DFT results

Compound & Space group & Theory & Result \\
\hline
BaHgIn₃ & I4̄m2 & r²SCAN & density of states within about 0.2 eV of the Fermi level 0.382 states/eV per atom; shear modulus (Hill average) 12.53 GPa; Young's modulus (Hill average) 34.01 GPa; elastic constant C11 55.26 GPa; elastic constant C12 23.98 GPa; elastic constant C13 35.38 GPa \\
KCsAl₂Si₂ & P4mm & r²SCAN & formation energy -0.1 eV per atom \\